Simulation summary

Crystal, Space group, System, Theory, Remark, Result
amorphous Ga2O3, -, "O atom (bonded to 3 Ga; 2.75 Å from the defect) at an O vacancy (charge +2; the missing O was bonded to 2 Ga; nearest metals Ga at 2.5 Å, Ga at 2.9 Å, Ga at 3.2 Å, Ga at 3.4 Å and Ga at 3.6 Å)", LAK on r2SCAN geometries, such values missed their lab check; a learned potential made the glass; includes a lasting rearrangement of the glass, NQCC C_Q for ¹⁷O 6.34 MHz
zinc-blende CdTe, F-43m, "Cu on Cd's site, in its lowest form at each charge", HSE06, not checked against measurements, "lowest eigenvalue of the elastic dipole tensor in charge state 0 (positive for lattice expansion) -7.0 eV; P2 (q = 0), elastic dipole tensor eigenvalue with P1 ≤ P2 ≤ P3 (positive for expansion) -4.4 eV; largest eigenvalue of the defect force-dipole tensor at charge 0 (positive when the defect expands the lattice) -4.4 eV"
"α-quartz SiO2(0001) with 9.7 F per nm², after replacing 2.1 O per nm² by 2 F each", -, 1.44 nm² cell, RPBE//r2SCAN+rVV10, -, "vacuum level offset between the modified and unmodified surfaces (modified minus unmodified), referenced to the bulk-like region of the slab 0.02 eV"
Al(N(CH3)2)2Br adsorbed on Al-terminated D023-ZrAl3(110), -, -, RPBE//rev-vdW-DF2, the same calculation in rev-vdW-DF2 missed its lab check on binding energies, harmonic free energy of adsorption at 10 Pa and 200 °C 0.09 eV; harmonic free energy of adsorption at 10 Pa and 300 °C 0.41 eV; harmonic free energy of adsorption at 10 Pa and 400 °C 0.73 eV
ordered Hf0.5Zr0.5O2, "Pc, No. 7", "Mn_{Hf} center, polar orthorhombic phase, Hf and Zr in alternate (001) planes, charge -2, spin 5/2, about C1 symmetry, nucleus: O with 1 Zr at 2.04 Å, 1 Hf at 2.06 Å and 1 Mn at 2.09 Å, 2.09 Å from the atom with the most spin", HSE06, -, Fermi contact hyperfine coupling a_iso of ¹⁷O -6.38 MHz; anisotropic part b of the ¹⁷O hyperfine interaction (A∥ = a_iso + 2b) -0.88 MHz; ¹⁷O NQCC 1.31 MHz; EFG asymmetry parameter η 0.65; local spin population from Voronoi analysis 0.048 electrons; s-orbital spin population in the atom's PAW sphere 0.003 electrons
bare (110)-oriented tungsten surface, -, "Si atom (bonded to H, and to 3 W of the surface) of intact adsorbed Si2H6, coverage 0.88 per nm²", RPBE ΔSCF on r2SCAN+rVV10 geometries, "not checked against measurements; partly dissociated, with a bond stretched by over 18%; at best metastable, as a reacted form is lower", Si 2p3/2 binding energy shift with respect to Si bound to 3 H and another Si in gaseous Si2H6 (adsorbate-free surface's work function added) -1.90 eV
the product complex of the gas-phase ligand exchange WOF4 + Al(CH3)2Cl → WOClF3 + Al(CH3)2F, -, singlet, ωB97M-V//ωB97X-D3(BJ) (ωB97X-V for some structures), not checked against measurements, ΔH_298 with respect to the isolated reactants -119.7 kJ/mol
otherwise H-covered Si(110), -, "band of the Si-Cl stretch of Cl bonded to Si (mixed with the motion of the slab's own bonds; one mode per cell) at the reacting site after the step BCl3(g) → BCl2* + Cl* (at two bonded surface atoms (bare Si and bare Si)), 1.3 nm² cell", rev-vdW-DF2, the product may have lower forms, ω_harm 490 cm^-1